Computed values

Within harmonic transition-state theory on optB88-vdW//rev-vdW-DF2, the fragmentation of surface-bound Rh(cyclo[C(CHCH3)CHCHCHCH])(cod) into Rh(cod) and cyclo[C(CHCH3)CHCHCHCH] adsorbates on rhodium (111) (cod: 1,5-cyclooctadiene) (remark: the same calculation in rev-vdW-DF2 missed its lab check on barriers; an adsorbate's ring lies on the surface, and has nearly left its metal) is found to have a log10(k1/s⁻¹), forward step, T = 200 °C of 12.8, a log10(k1/s⁻¹), forward step, T = 300 °C of 12.9 and a log10(k1/s⁻¹), forward step, T = 400 °C of 13.0.